Calculated properties

ordered MnGe0.25Si0.75 (P2_1) was studied in DFT (r2SCAN), where its formation enthalpy equals -0.25 eV/atom.

Within PBEsol, with HSE06's band energies, ZrI2 (P63/mmc) (carriers: holes) is found to have an acoustic scattering fraction of the p-type resistivity ρac/ρ (nearest 5%) of 20 % and a HSE06 valence-band density-of-states mass of 0.74 m_e.